We ran r2SCAN on a (113)-oriented surface of ErScZr2Ru4 (P4/mmm, #123) and found that its surface energy is 2.3 J/m2.
When the (2-1-13) surface of BaSr3In5Ga3Ge15 (R3) is calculated with r2SCAN (remark: perhaps lowered by a distortion), the surface energy is 0.7 J/m2.
We ran r2SCAN, from the optical spectrum on Cs3Au7 (P-1) and found that its plasma energy of the free electrons is 5.57 eV.
We ran Boltzmann equation in r2SCAN on Zn2TeS (Cm, #8) and found that its share of the lattice thermal conductivity that is tunnelling between modes at 300 K by the Boltzmann equation in r2SCAN is 0.82 %, its ratio of the best direction's lattice thermal conductivity to the worst's at 300 K by the Boltzmann equation in r2SCAN is 1.27, its lattice thermal conductivity in its worst direction at 300 K by the Boltzmann equation in r2SCAN is 9.62 W/(m K), its mean width of the phonons, as a share of their frequency, at 300 K by the Boltzmann equation in r2SCAN is 1.69 % and its mean lattice thermal conductivity in r2SCAN at 300 K is 10.9 W/(m K).
We ran r2SCAN on Cs2Sc(HPO3)2Cl (P-3m1, #164) and found that its computed band gap is 5.2 eV.
When Nb2V4O9 (P-3c1, #165) is calculated with r2SCAN+U with independent particles and r2SCAN+U's gap, the spread of the onset of absorption between polarisations is 0.08 eV, the electronic permittivity by independent particles is 9.36, the absorption coefficient at 589 nm is 46.61 per μm and the limiting solar efficiency of a film 30 nm thick is 18.8 %.
We ran r2SCAN on a (201)-oriented surface of B2O3 (Cc, #9) and found that its surface energy is 0.8 J/m2. Experimentally, B2O3 (phase not stated) has a mean surface energy of 0.096 J/m² (solid).
When CrTiO2N (Cc, #9) is calculated with PBEsol, the largest atomic moment is 1.90 μB, the magnetisation is 0.00 T and the lead of parallel spins over the best other order is -74 meV per magnetic atom.
When AlSiTe (R-3m, #166) is calculated with r2SCAN+rVV10, the bulk modulus is 34 GPa.
When La4Tl3 (R-3, #148) is calculated with r2SCAN, the bulk modulus is 41 GPa.
When Ba2SnSbO6 (I4/mmm) is calculated with r2SCAN+rVV10, the formation energy is -2.4 eV/atom.
We ran HSE06 on Ca2Ti3O8 (C2/m, #12) and found that its magnetic moment is 0.0 μB/atom.
When FeCrO3 (R3c, #161) is calculated with r2SCAN+U, Reuss's bound at 300 K, the Reuss bulk modulus at 300 K by r2SCAN+U is 215.7 GPa.
When CaInO2 (R-3m, #166) is calculated with r2SCAN, from the optical spectrum, the plasma energy of the free electrons is 2.66 eV.
When Cd4In8Sn4AsP15 (Cm, #8) is calculated with r2SCAN+rVV10, the shear modulus is 32 GPa and the Young's modulus is 83 GPa.
When LiBiTe2 (R-3m, #166) is calculated with r2SCAN+rVV10, the formation energy is -0.6 eV/atom.
When TiTaRu4AlSi (R3m, #160) (temperature: 300) is calculated with r2SCAN (remark: without scattering by electrons), the lattice thermal conductivity in its best direction at 300 K by the Boltzmann equation in r2SCAN is 16.82 W/(m K), the mean lattice thermal conductivity with one isotope of each element at 300 K by the Boltzmann equation in r2SCAN is 17.20 W/(m K), the lattice thermal conductivity along a at 300 K by the Boltzmann equation in r2SCAN is 16.82 W/(m K), the lattice thermal conductivity along b at 300 K by the Boltzmann equation in r2SCAN is 16.82 W/(m K) and the lattice thermal conductivity along c at 300 K by the Boltzmann equation in r2SCAN is 13.09 W/(m K).
We ran r2SCAN+rVV10 on a (001)-oriented surface of PbSe4 (P212121, #19) and found that its ionization potential is 5.2 eV.
When Ga4Ge3O12 (C2/m, #12) is calculated with r2SCAN, the formation energy is -1.9 eV/atom.
When In3Sn(PF6)3Cl2 (P1, #1) is calculated with r2SCAN+rVV10, the shear modulus is 5 GPa and the Young's modulus is 13 GPa.
We ran r2SCAN+U on NaNpO4 (Cmmm, #65) and found that its density is 6.30 g/cm³ and its energy above competing phases is 96 meV/atom.
We ran r2SCAN on a (10-14)-oriented surface of TiWC2 (R-3m, #166) and found that its surface energy is 1.5 J/m2.
We ran r2SCAN+rVV10 on AgBi3 (Imm2, #44) and found that its volume is 29 Å³/atom.
We ran HSE06 on Pb3Cd2O8 (P4332) and found that its computed least direct gap is 1.60 eV.